DFT results

We ran DFT-r2SCAN on intermetallic TmPt4 in #74 and found that its Wulff shape elongation is 1.02, its flatness of the minimum-surface-energy crystal shape is 1.04, its dominant facet family's share of the equilibrium crystal shape (ECS) area is 28 %, its average surface energy of the equilibrium crystal shape is 1.86 J m-2, its ΔEf (5 nm particle) is -0.663 eV per atom and its equilibrium crystal shape (ECS) sphericity Ψ is 0.95. When the mercury cadmium beryllium selenide HgCdBe3Se5 in #20 is calculated with DFT-r2SCAN, the volume is 21.3 Å³/atom. We ran r²SCAN+rVV10 on beta-Sr2SiO4 and found that its modulus of rigidity is 52 GPa and its E is 131 GPa. When ZrSeS in P-3m1 is calculated with DFT-r2SCAN, the volume is 25.4 Å³/atom. When NaCl-type MnN is calculated with OFR2, the largest local moment is 2.94 μ_B, the saturation magnetization is 0.00 T, the magnitude of the spin polarization at the Fermi level is 0.00 % and the energy gain of the FM state over the most stable alternative spin configuration is -96 meV per magnetic atom. Experiment gives MnN (θ, tetragonally distorted rocksalt, I4/mmm) an ordered moment of 3.3 μB (for Mn, 298 K, neutron powder diffraction). When GdBi7MnGe7Te20 in #8 is calculated with r²SCAN+rVV10 (remark: the magnetic order is undecided), the net magnetic moment μ is 0.33 Bohr magnetons per atom. When BeCO3 (0001) in #176 is calculated with r²SCAN+rVV10, the surface energy γ is 0.09 J m-2. When Hg2GeI6 in P-3m1 is calculated with r²SCAN+D4, the heat of formation is -0.30 eV per atom. We ran DFT-r2SCAN on Ba8BiZn4W3O24 (211) in #221 (remark: perhaps lowered by a distortion) and found that its surface energy γ is 1.02 J m-2. We ran r²SCAN+rVV10 on Cs5BC5 in #20 (non-spin-polarized) and found that its volume is 45.1 Å³/atom. When intermetallic ZrAgIn (001) in #62 is calculated with the study of adsorption in HSE06 (starting from r²SCAN's structures), the H adsorption energy (HSE06) is -0.23 eV, the HSE06 adsorption energy of OH is 0.01 eV and the HSE06 adsorption energy difference E_ads(H) − E_ads(OH) is -0.25 eV. We ran r²SCAN+rVV10 on KMg3Ti2Sb3O15 in #147 and found that its density is 4.84 g/cc, its decomposition energy ΔEd (compound minus competing phases) is 47 meV/atom and its atomisation energy per atom is 5.25 eV per atom. When Ba4Mn4MoO3(PO4)(P2O7)3 in P1 is calculated with r²SCAN+U, the volume is 13.2 Å³/atom. We ran DFT-r2SCAN on the lanthanum palladium silicide La2Pd6Si in #166 and found that its heat of formation is -0.90 eV per atom. We ran DFT-r2SCAN on the sodium gallium selenide NaGaSe2 in #140 and found that its volume is 23.2 Å³/atom. When the copper zinc scandium sulfide CuZn2ScS4 in #121 is calculated with DFT-HSE06, the net magnetic moment μ is 0.00 Bohr magnetons per atom. We ran DFT-PBEsol on the (01-12) face of tantalum tungsten silicide Ta7WSi16 in #152 and found that its surface energy γ is 2.43 J m-2. We ran r²SCAN+rVV10 on TlGeAsO6 in #149 and found that its net magnetic moment μ is 0.00 Bohr magnetons per atom. When Cs2Rb2BaSrTh2O8 in #12 is calculated with DFT-r2SCAN, the calculated bandgap is 2.89 eV. When BaTiO2(O2) in #33 is calculated with DFT-HSE06, the calculated bandgap is 5.14 eV. When Na2ZnTiS4 in I-4 is calculated with DFT-r2SCAN, the net magnetic moment μ is 0.00 Bohr magnetons per atom. We ran DFT-r2SCAN on CdZnP4 in Pc and found that its heat of formation is -0.25 eV per atom. We ran DFT-r2SCAN on AlRhF6 in Imma and found that its modulus of rigidity is 43 GPa and its E is 105 GPa. When Bi6MoO9Cl6 in #12 (gap: HSE06, wavelength: 589, thickness: 500) is calculated with r²SCAN with spin-orbit coupling, by independent particles and with the shift to HSE06's gap, at 589 nm, the n(589 nm) with SOC (for ħω < direct Eg) is 2.47 and the optical birefringence at λ = 589 nm (spin-orbit interaction included, provided ħω is below the direct bandgap) is 0.118.